DFT results

## HfF<sub>4</sub>(100) with one added HfF<sub>4</sub> unit, reaction Hf* + 4 F* + 4 Al(CH3)3(g) → Hf(CH3)4(g) + 4 AlF(CH3)2(g) at the added Hf atom (originally bonded to 6 F), 1.52 nm² cell
r2SCAN+rVV10 results
remark: this method missed its lab check on which materials etch
overall reaction energy per atom removed: 3.29 eV

## β-Si3N4(0001) with 6.0 OH and 6.0 NH per nm², reaction O-H* + Ru(cymene)(chd) → O-Ru(chd)(cymene·H)* (Ru(cymene)(chd) = (1,3-cyclohexadiene)(p-cymene)ruthenium), 1.50 nm² cell
r2SCAN+rVV10 results
remark: this method missed its lab check on barriers; a lower path may exist; the saddle may be that of another motion; the slab has a lower form
E<sub>a</sub> from the adsorbed state: 1.67 eV
saddle-point energy relative to the isolated reactants: 0.79 eV

## SiF<sub>2</sub> adsorbed on OH-terminated amorphous Al<sub>2</sub>O<sub>3</sub> (7.2 OH nm⁻²), coverage 0.90 per nm², intact
r2SCAN+rVV10 results
remark: one small patch, and a learned potential made the glass; the surface is metastable, as it has a lower form; a bond of the surface opens
Bader charge on the adsorbate (net, positive for electron loss): -0.03 e
VL shift upon adsorption: 0.25 eV

## pair of neutral Ne and Tc atoms in vacuum, lowest electronic state found, relative to the separate atoms
scalar-relativistic r2SCAN results
remark: not checked against measurements
energy relative to the separated atoms at R = 0.5 Å: 867.0 eV
energy relative to the separated atoms at R = 0.6 Å: 473.3 eV
energy relative to the separated atoms at R = 0.7 Å: 269.1 eV

## Mo(110), with half a layer of O in threefold hollows (2×1), O atom (bonded to C, and to 2 Mo of the surface; O-C 1.19 Å, O-surface Mo 2.40 to 2.56 Å) of intact adsorbed Mo(CO)6, coverage 0.89 per nm²
PBEsol ΔSCF on r2SCAN+rVV10 geometries results
remark: not checked against measurements; at best metastable, as a reacted form is lower
shift in oxygen 1s binding energy, referred to the vacuum level by adding the adsorbate-free surface's work function, from that of oxygen bonded to carbon in molybdenum hexacarbonyl vapor: -1.90 eV

## GaN(10-10) (clean surface), etch step CH3Cl(g) → CH3 (on 1 N) + Cl (on 1 Ga) (CH3Cl breaking its C-Cl bond), 0.99 nm² cell
r2SCAN+rVV10 results
remark: not checked against measurements
energy barrier from the adsorbed reactants to the transition state: 1.37 eV
ΔE<sub>TS</sub> vs. isolated reactants: 0.53 eV
ΔE‡_rev: 3.05 eV

## methylated amorphous SiO<sub>2</sub> with 2.8 × 10¹⁴ Si-CH<sub>3</sub>/cm² and 1.4 × 10¹⁴ OH/cm² (SiOCH model), reaction O-H* + MoOF4 → O-MoOF3* + HF, 1.45 nm² cell, gas at 10 Pa
transition-state theory on optB88-vdW//r2SCAN+rVV10 results
remark: not checked against measurements; one patch of a glass that a learned potential made; the slab may have a lower form
E<sub>a</sub> for desorption of the gaseous product (Arrhenius, 250 °C): 0.43 eV
log10 of the rate coefficient for desorption of the gaseous product in s⁻¹ at 250 °C: 12.1

## the second transition state in the aqueous cleavage of the Si-N bond of Si(CH3)(NH2)2-NHSiH3 (a cluster model of SiCN) by OH⁻, 3 further explicit waters, etchant at 1 mol/L, associative path; at this point: Si-N breaks and H transfer
B3LYP-D4/C-PCM results
Si–N(leaving group) distance: 2.057 Å
imaginary frequency magnitude: 1077 1/cm

## amorphous InGaZnO4 (cooled at 3 K/ps), 12 non-hydroxyl O atoms (those within 4 Å of the defect) at interstitial H (charge -1; as a hydroxyl; nearest metals Zn at 2.5 Å, Ga at 2.7 Å, Ga at 2.8 Å, Zn at 2.8 Å and In at 2.9 Å)
DFT-r2SCAN results
remark: not checked against measurements; a learned potential made the glass; metals trap two of the electrons, and in HSE06 such forms are almost never as stable as charge +1; without the cell's charged background, about 0.2 eV higher per unit of positive charge
average initial-state O 1s BE shift vs. the same atoms in the defect-free cell: -0.05 eV

## tetragonal lead titanate, nitrogen-on-oxygen substitution (N<sub>O</sub>), on the 2c site with 2 Ti neighbours at a mean 1.97 Å
DFT-r2SCAN results
remark: the spin is unsure
unpaired-spin count for q = +2: 1
unpaired-spin count for q = -1: 0.0
local magnetic moment on the N atom in charge state +2, within its PAW sphere: 0.43 Bohr magnetons

## niobium trialuminide (I4/mmm), (101)-oriented surface, outer planes as cut: Nb/Al/Al/Al at depths of 0.0/0.9/1.8/2.6 Å, axes: 3.8 × 3.8 × 8.6 Å
rev-vdW-DF2 results
remark: not checked against measurements
WF: 3.54 eV

## isolated W adatom on free-standing graphene containing a Stone-Wales defect
rev-vdW-DF2 on r2SCAN+rVV10 geometries results
remark: not checked against measurements
energy barrier for passing through the monolayer from the landing site: 3.03 eV